At the PBE level, orthorhombic Fe5Ni (#65) ([100], [010] shear strain component = +6.75%) shows a magnetization M of 2.25 μB/atom.

According to PBEsol, tetragonal TiVCu3Pb3 (#99) has a magnetization M of 0.30 μB/atom.

At the PBEsol level, CrN (I4/mmm) (-2.4% biaxial strain in the (100) plane) shows a magnetization M of 0.00 μB/atom.

According to LDA, cubic Fe4Co3Pd (#229) (uniaxially strained by -1.5% along [111]) has a magnetization M of 2.01 μB/atom.